{"formula": "RhSbSe", "sg": "P213", "case": "Pb substituting for Sb, 1 in 16", "xc": "DFT-HSE06", "remark": "doubtful: it includes the strain energy of another functional's geometry", "substitutional energy [eV]": 1.5}
{"formula": "BaZnAl3", "sg": "I4mm", "case": "Cd replacing Al (Cd_Al) (5-fold site), 1 of 15 replaced", "xc": "DFT-r2SCAN", "substitutional energy [eV]": 0.2}
{"formula": "Li2FeBr4", "sg": "Cmmm", "case": "Ga replacing Fe (Ga_Fe), 1 of 4 replaced", "xc": "DFT-HSE06", "remark": "doubtful: two programs disagree under PBEsol", "substitutional energy [eV]": 1.4}
{"formula": "Ba2IrO4", "sg": "I4/mmm", "case": "Cd replacing Ir (Cd_Ir), 1 of 5 replaced", "xc": "DFT-HSE06", "substitutional energy [eV]": -0.5}
{"formula": "CuAl2-type AgIn2", "case": "Sr replacing In (Sr_In), 1 of 16 replaced", "xc": "DFT-HSE06", "substitutional energy [eV]": -1.2}
{"formula": "Rb2Mn3O4", "sg": "P-1", "case": "Fe replacing Mn (Fe_Mn) (site 2 of 2), 1 of 12 replaced", "xc": "DFT-HSE06", "remark": "not the ground state", "substitutional energy [eV]": 0.6}
{"formula": "Mg2Au9Ag", "sg": "P4/mmm", "case": "Cd replacing Mg (Cd_Mg), 1 of 4 replaced", "xc": "r2SCAN+rVV10", "substitutional energy [eV]": 0.9}
{"formula": "Bi2Sb4Se3Te6", "sg": "P1", "case": "S replacing Se (S_Se) (next to 1 Bi and 5 Sb), 1 of 6 replaced", "xc": "optB88-vdW", "remark": "doubtful: it includes the strain energy of another functional's geometry", "substitutional energy [eV]": -0.2}
{"formula": "trimagnesium dinitride", "sg": "Ia-3", "case": "Se replacing Mg (Se_Mg), 1 of 24 replaced", "xc": "DFT-PBEsol", "substitutional energy [eV]": 4.0}
{"formula": "LaPdGa", "sg": "P31m", "case": "Zn substituting for Ga, 1 in 9", "xc": "PET-OMAD-S (machine-learned potential)", "substitutional energy [eV]": 0.6}
{"formula": "Cd3Hg3S4Se2", "sg": "P3m1", "case": "As replacing Se (As_Se) (next to 4 Cd), 1 of 6 replaced", "xc": "DFT-PBEsol", "substitutional energy [eV]": 2.0}
{"formula": "Nb4ZnC2P", "sg": "P-6m2", "case": "Ga replacing Zn (Ga_Zn), 1 of 4 replaced", "xc": "optB88-vdW", "remark": "doubtful: it includes the strain energy of another functional's geometry", "substitutional energy [eV]": -0.6}